Within DFT (r2SCAN), a (110) surface slab of MgYPt2 (slab thickness of about 7 Å) is found to have a vacuum work function of 3.79 eV.
The (100) surface of CoNi2Si6 (space group C2/m) (5.7 Å film) was studied in DFT (PBEsol), where its vacuum work function equals 5.01 eV.
a (11-20)-oriented TaMoN surface (space group R3m) (4.4 Å slab) was studied in DFT (PBEsol), where its vacuum work function equals 3.80 eV.
Within SOGGA, a (010) film of MgLa2IrO6 (about 8 Å thick) is found to have a vacuum work function of 4.48 eV.
Within WC, a (110)-oriented Rh4Co5 surface (space group I4/mmm) (10.8 Å slab) is found to have a vacuum work function of 4.73 eV.
a (010)-oriented HfTa2C2 surface (space group Immm) (8.6 Å slab) was studied in DFT (r2SCAN), where its vacuum work function equals 3.74 eV.
Within DFT (PBEsol), a (001)-oriented Ta6Mo5Co surface (space group Immm) (6.7 Å slab) is found to have a vacuum work function of 4.87 eV.
a (100)-oriented WSi surface (space group P4/nmm) (11.0 Å slab) was studied in HISS, where its vacuum work function equals 4.35 eV.
A (110) film of PdAl2 (about 15 Å thick, with Cd for the outermost Al) was studied in rMGGAC, where its vacuum work function equals 4.06 eV.
A (100) surface slab of ordered Ba0.5Sr0.5Au2 (film thickness ca. 7 Å, Miller–Bravais indices {11-20} in the underlying hexagonal lattice) was studied in hybrid DFT (HSE06), where its vacuum work function equals 3.13 eV.
Within rMS-RPBEl, a (001)-oriented PtSbAs surface (space group P213) (9.3 Å slab) is found to have a vacuum work function of 4.84 eV.
Within DFT (PBEsol), a (100)-oriented YPt5Al2 surface (space group I4/mmm) (4.1 Å slab) is found to have a vacuum work function of 4.42 eV.
Within HISS, a (10-10)-oriented Cu2Sb3 surface (space group R-3c) (8.1 Å slab) (remark: doubtful: the cells may differ in a second way, such as a distortion that only some of them made, so their differences needn't come from the stated change) is found to have a vacuum work function of 4.71 eV.
Within DFT (LDA), a (110)-oriented NpSb2 surface (space group Cmce) (8.6 Å slab) is found to have a vacuum work function of 4.01 eV.
Within BEEF-vdW, the (010) surface of RuIrCo3 (space group Imm2) (7.1 Å film) is found to have a vacuum work function of 5.09 eV.
Within DFT (PBEsol), a (11-20)-oriented Hf3ZrN3 surface (space group R3m) (8.0 Å slab) is found to have a vacuum work function of 3.47 eV.